{"formula": "4H-SiC", "sg": "P63mc", "case": "vacancy of C, 4H polytype, charge -1, spin 1/2, on the quasi-cubic site of C, about Cs symmetry, nucleus: C with 4 Si at 1.87 to 1.95 Å, 3.54 Å from the atom with the most spin, mean of 2 alike", "xc": "DD-PBE0 on HSE06 geometries", "isotropic ¹³C hyperfine coupling a [MHz]": 20.8, "axial ¹³C hyperfine coupling b (A∥ = a + 2b) [MHz]": 3.23, "net spin on the atom (in its Voronoi cell) [electrons]": 0.032}